DFT results

cubic Fe3AlH [Pm-3m], neutral Fe-site vacancy, 40-atom supercell | DFT (PBEsol) | electronic DOS in a window of about ±0.4 eV centered on the Fermi energy 0.743 states/eV per atom | spin polarization near the Fermi level -63.67 % | net spin magnetisation per cell 46.54 Bohr magnetons | largest on-site spin moment 2.129 Bohr magnetons
trigonal NiAl2 [P-3m1] | rSCAN | electronic DOS in a window of about ±0.4 eV centered on the Fermi energy 0.398 states/eV per atom
hexagonal YGa2 [P6/mmm], Ga-site Cd, substitution level 1/16 | vdW-DF-cx | electronic DOS in a window of about ±0.4 eV centered on the Fermi energy 0.437 states/eV per atom
hexagonal SrAlSi [P-6m2], Al-site Ga, substitution level 1/8 | DFT (r2SCAN) | electronic DOS in a window of about ±0.4 eV centered on the Fermi energy 0.357 states/eV per atom